When Sc2TaNbO8 [P2] is calculated with PBEsol (remark: doubtful: it includes the strain energy of another functional's geometry), the energy of mixing from ScTaO4 and ScNbO4 in the P2/c structure is -0.001 meV/atom.